Simulation summary

## Ca3 Cu1 Zn2 [#62]
r²SCAN results
ρλ along the worst axis: 33.3 ×10⁻¹⁶ Ω m²

## NaHoPd6O8 [Pm-3]
r²SCAN results
⟨V_Bader⟩(Na): 7.9 Å^3
⟨V_Bader⟩(Ho): 12.2 Å^3
⟨V_Bader⟩(Pd): 14.5 Å^3
⟨V_Bader⟩(O): 10.3 Å^3

## Pd1 Sr2 Zn1 [#160]
r2SCAN+rVV10 results
unscreened Drude plasma energy: 4.10 eV
lowest of the three principal unscreened plasma energies: 3.94 eV
lowest-energy plasmon: 5.32 eV
−ε1/ε2 at 633 nm: 1.3
fraction of incident sunlight absorbed by an opaque specimen: 35 %
light transmittance τv of a 10 nm layer: 55 %

## Bi1 Ca1 I1 Mg1 [#166]
r2SCAN+rVV10 results
Mg NQCC (absolute value): 0.245 MHz
highest ν_NQR(Mg): 0.074 MHz
Vzz at the Bi nucleus: 6.75 ×10²¹ V/m²
asymmetry parameter η of the Bi EFG tensor: 0.00
Bi NQCC (absolute value): 68.9 MHz
highest ν_NQR(Bi): 11.5 MHz